Simulation summary

Ga₄As₃Bi in #5, Te_{As} center (site 1 of 2), 1 in 18 / DFT (PBEsol) (remark: doubtful) / energy of substitution 0.3 eV
Hf₄S₅Se₃ in #156, Sc_{Hf} center (site 2 of 4), 1 in 12 / MACE-MPA-0+D3(BJ) (machine-learned potential) / energy of substitution 0.1 eV